Simulation summary

| formula | symmetry | functional | conduction-band density-of-states effective mass [m0] | N_c at 300 K [cm⁻³] | splitting between the lowest and second-lowest conduction bands [eV] | hole mass [m0] | valence-band density-of-states effective mass [m0] | N_V (300 K) [cm⁻³] |
|---|---|---|---|---|---|---|---|---|
| RbCaScBr6 | P-31c | r2SCAN+rVV10 | 26 | 3.4e+21 | 0.00 | 6.5 | 12 | 9.9e+20 |